DFT results

Compound; Space group; System; Functional; Remark; Result
the reaction Ru(C6H6)(chd)* → Ru(C6H6)* + chd* on Ru(0001) precovered with 10.1 H per nm²; -; 1.59 nm² cell, chd: 1,3-cyclohexadiene; harmonic transition-state theory on optB88-vdW//rev-vdW-DF2; "the same calculation in rev-vdW-DF2 missed its lab check on clean surfaces' barriers; the search may have missed a lower arrangement of the layer; only an estimate, as no saddle converged; may be too fast, as any rise to the separated fragments isn't counted"; "log10 of the forward rate constant in s⁻¹ at 200 °C -39.7; log10 of the forward rate constant in s⁻¹ at 300 °C -30.3; log10 of the forward rate constant in s⁻¹ at 400 °C -23.7; log10 of the reactive sticking coefficient at 300 °C, neglecting site blocking by the layer -36.1"
reduced-density amorphous InGaZnO4 (ρ = 5.24 g cm⁻³); -; "Zn atom (bonded to 4 O; 2.58 Å from the defect) at interstitial H (charge +1; as a hydroxyl; nearest metals Ga at 2.3 Å, Zn at 2.6 Å, In at 2.6 Å, Zn at 3.1 Å and Zn at 3.4 Å)"; r2SCAN meta-GGA; "not checked against measurements; a learned potential made the glass; without the cell's charged background, about 0.2 eV higher per unit of positive charge; with the core hole its sign may differ"; "initial-state Zn 1s core-level shift (CLS) from the mean Zn binding energy in the defect-free film 0.30 eV; initial-state Zn 1s core-level binding energy shift relative to the same atom in the defect-free structure 0.51 eV"
MoSi2-type Au2Al; I4/mmm; r2SCAN structure; r2SCAN meta-GGA; the lattice has imaginary phonons at 295 K in one or more functionals; "resistivity–mean free path product for transport along a, constant-λ approximation 9.99 ×10⁻¹⁶ Ω m²; (ρ₀λ)_c, constant mean free path 14.1 ×10⁻¹⁶ Ω m²; product of bulk resistivity and electron mean free path ρ0λ (constant λ, conductivity averaged over directions) 11.1 ×10⁻¹⁶ Ω m²"
gaseous Mn2(C4H14NSi2)4 (C4H14NSi2 has SMILES C[SiH](C)[N-][SiH](C)C); -; from the crystal with space group P-1, 1 formula unit per primitive cell; r²SCAN on an unrelaxed geometry taken from a crystal; the crystal's bond lengths may be wrong, to judge by measurements; "energy of the S = 5 state relative to the broken-symmetry S = 0 state 24.0 kJ/mol; energy of the broken-symmetry S = 1 state relative to the broken-symmetry S = 0 state 146.0 kJ/mol; energy of the S = 4 state relative to the broken-symmetry S = 0 state 165 kJ/mol; energy of the S = 3 state relative to the broken-symmetry S = 0 state 218 kJ/mol; energy of the S = 2 state relative to the broken-symmetry S = 0 state 364 kJ/mol; energy of the S = 0 state relative to the broken-symmetry S = 0 state 664 kJ/mol"
splitting of chemisorbed CH3N into adsorbed CH3 and a nitrogen adatom on Si-terminated NbSi2(10-12); -; -; optB88-vdW//rev-vdW-DF2; "not checked against measurements; the surface itself rearranges"; ΔrE for separately adsorbed species -0.36 eV
the first intermediate in the aqueous cleavage of the In-As bond of InCl2(H2O)-AsH2 (a cluster model of InAs) by HBr; -; "3 further explicit waters, etchant at 1 mol/L, its parts already together, a path on which the metal first binds the new group; at this point: with the bond whole and a new group other than water on the metal"; B3LYP-D4/C-PCM; -; "In-As bond distance (bond to the leaving group) 2.600 Å; In–Br bond distance (new bond) 2.601 Å; angle between the newly formed bond and the leaving-group bond 124 deg"
α-cristobalite SiO2(101) surface with a single-silanol density of 4.9 nm⁻²; -; "reaction O-SiMe3* + O3 → O-SiMe2(CH2-OOOH)* (oxidant's insertion; following O-H* + SiMe3(NMe2) → O-SiMe3* + HNMe2; the grafted Si is bonded to one O of the surface), surface cell area 1.63 nm²"; HSE06-D3(BJ)//r²SCAN+rVV10; not checked against measurements; "adsorption energy before reaction (negative if bound) -0.25 eV; E(product) − E(separated reactants) -2.00 eV; reaction energy ΔE, separated reactants → product, at the most favorable site found -2.17 eV"
bare Pt(111); -; bis(ethylbenzene)molybdenum adsorbed, 1.07 nm² cell; r²SCAN+rVV10; "a structure isn't fully relaxed; crowded by its periodic images; its electronic state is in doubt; the adsorbed molecule has a nearly broken bond"; energy of molecular adsorption, with negative values meaning bound -3.74 eV